{"compound": "RbKPb2S3", "space_group": "Cm", "method": "HISS", "remark": "doubtful: the cell and its end members may not have kept one structure", "energy of mixing from K2Pb2S3 and Rb2Pb2S3 in the C2/m structure [meV/atom]": 0.252}
{"compound": "WNi", "space_group": "P4/mmm", "method": "PBEsol", "calculated band gap [eV]": 0.0}
{"compound": "ordered Ga0.25Al0.75P0.25As0.75", "space_group": "Amm2", "system": "+3% biaxial strain in the (001) plane, other dimensions held", "method": "M05-2X", "calculated smallest direct gap [eV]": 3.789}
{"compound": "epsilon1-Cu3Ge", "system": "+1.5% biaxial strain in the (001) plane", "method": "HSE06", "volume [Å³ per atom]": 13}